the ScAl₃(111)/LiNbO₂(0001) interface was studied in r2SCAN+rVV10 with HSE06 band edges (remark: this method failed a lab check: a barrier's change between two metals on one substrate), where its electron Schottky barrier equals 2.20 eV and its hole Schottky barrier equals 0.160 eV.
the Zr₃AlN(001)/MgCN₂(01-12) interface was studied in r2SCAN+rVV10 with HSE06 band edges (remark: this method failed a lab check: a barrier's change between two metals on one substrate), where its electron Schottky barrier equals 1.52 eV and its hole Schottky barrier equals 3.50 eV.